Q: What does PBE+D3(BJ) give for In2Ga2SSe3 in P3m1 (+2% biaxial strain in the (0001) plane)?
A: The out-of-plane strain normal to (0001) is -1.467 %.

Q: What does PBE+D3(BJ) give for hexagonal TaNbS2Te2 in P-6m2 ((0001)-plane biaxial strain: +1.5%)?
A: The out-of-plane strain normal to (0001) is -0.927 %.

Q: What does PBEsol give for TiNb2MoN4 in P-3m1 (-0.5% biaxial strain in the (0001) plane)?
A: The out-of-plane strain normal to (0001) is 0.233 %.

Task: estimate the PBEsol result for rhombohedral Sc2AlGaO6 in R3 ((0001)-plane biaxial strain: +1.2%).
Answer: out-of-plane strain normal to (0001) -1.015 %